Computed values

When a neutral Cs interstitial in Cs2TaOCl5 (I4mm) (36-atom cell, from the pure elements) is calculated with GGA-PBEsol, the defect formation energy is -0.9 eV.
When neutral v_N (site 7 of 8) in Hf₆ZrNbN₈ (No. 8) (48-atom supercell, elemental reference states) is calculated with r2SCAN meta-GGA, the defect formation energy is 3.4 eV.
When neutral Sb_In (site 1 of 4) in ordered InAs₀.₂₅Sb₀.₇₅ (No. 6) (32-atom supercell, elemental reference states) is calculated with r2SCAN+rVV10 (remark: doubtful), the defect formation energy is 1.6 eV.
When neutral v_Si (site 8 of 8) in Si₂CGe (No. 6) (32-atom supercell, elemental reference states) is calculated with HSE06 hybrid DFT (remark: doubtful: it includes the strain energy of another functional's geometry), the defect formation energy is 1.7 eV.
When neutral v_As (site 3 of 3) in Ga₆NP₂As₃ (No. 5) (36-atom supercell, elemental reference states) is calculated with GGA-PBEsol, the defect formation energy is 2.7 eV.
When neutral Nᵢ in MgHfPtZn (No. 216) (32-atom supercell, elemental reference states) is calculated with PET-OMat-S (machine-learned potential), the defect formation energy is -0.4 eV.
When a neutral Sb-on-S antisite (site 3 of 4) in a sheet of Sb6S4Se2Te3 (30-atom cell, from the pure elements) is calculated with r2SCAN meta-GGA (remark: doubtful: it includes the strain energy of another functional's geometry), the defect formation energy is 1.1 eV.
When neutral v_Sn (4-fold site) in Sr₂Rh₄ZnSn₃ (No. 115) (30-atom supercell, elemental reference states) is calculated with WC (remark: doubtful: it includes the strain energy of another functional's geometry), the defect formation energy is 2.8 eV.
We ran MACE-MPA-0 (machine-learned potential) on neutral P_Ga in ordered Ga₀.₄Al₀.₆P₀.₆Sb₀.₄ (No. 44) (30-atom supercell, elemental reference states) and found that its defect formation energy is 2.0 eV.
When a neutral O vacancy (site 7 of 8) in TiGeO4 (Cm) (36-atom cell, from the pure elements) is calculated with r2SCAN+rVV10, the defect formation energy is 4.3 eV.
When neutral Hᵢ in B₅P₂As₂Sb (No. 160) (30-atom supercell, elemental reference states) is calculated with GGA-PBEsol, the defect formation energy is 1.4 eV.
When neutral v_Co in SrRhCoSi₂ (No. 119) (25-atom supercell, elemental reference states) is calculated with GGA-PBEsol, the defect formation energy is 2.0 eV.
We ran DFT-LDA on neutral v_Ge in Ag₃GeS₄ (No. 121) (32-atom supercell, elemental reference states) and found that its defect formation energy is 3.9 eV.
We ran GGA-PBEsol on neutral v_Mo in Ti₄MoCu₃ (No. 123) (32-atom supercell, elemental reference states) and found that its defect formation energy is 2.0 eV.
We ran r2SCAN+rVV10 on neutral v_Sr in KSrBr₃ (No. 148) (30-atom supercell, elemental reference states) (remark: doubtful: it includes the strain energy of another functional's geometry) and found that its defect formation energy is 8.4 eV.
When neutral v_C (next to 1 Fe) in Y₂FeC₂ (No. 12) (30-atom supercell, elemental reference states) is calculated with r2SCAN+rVV10 (remark: doubtful: it includes the strain energy of another functional's geometry), the defect formation energy is 1.3 eV.
When a neutral P-on-Cu antisite in Sr2CoCuP2 (P-6m2) (24-atom cell, from the pure elements) is calculated with r2SCAN meta-GGA, the defect formation energy is 0.5 eV.
We ran GGA-PBEsol on neutral v_Sb in CaZnSbH (No. 156) (36-atom supercell, elemental reference states) (remark: doubtful) and found that its defect formation energy is 2.3 eV.
We ran DFT-LDA on neutral v_Sn (site 1 of 2) in ordered Mg₁.₅Zn₀.₅SnO₃ (No. 6) (24-atom supercell, elemental reference states) (remark: doubtful: it includes the strain energy of another functional's geometry) and found that its defect formation energy is 2.4 eV.
We ran GGA-PBEsol on neutral v_Zr (site 1 of 2) in Zr₄N₅ (No. 12) (27-atom supercell, N-rich conditions) and found that its defect formation energy is 3.2 eV.
When neutral Va_V (site 1 of 3) in HfV₃O₈ (No. 8) (36-atom supercell, elemental reference states) is calculated with HSE06 hybrid DFT (remark: doubtful: it includes the strain energy of another functional's geometry), the defect formation energy is 5.4 eV.
When a neutral In interstitial in In3GaPSb3 (P1) (32-atom cell, from the pure elements) is calculated with HSE06 hybrid DFT (remark: doubtful: it includes the strain energy of another functional's geometry), the defect formation energy is 2.3 eV.
We ran r2SCAN meta-GGA on neutral v_Co in TiTaCo₂ (No. 123) (32-atom supercell, elemental reference states) and found that its defect formation energy is 1.4 eV.
When neutral Al_Ti in TiRu₂Al (No. 123) (32-atom supercell, elemental reference states) is calculated with PET-MAD-S 1.6 (machine-learned potential), the defect formation energy is 0.3 eV.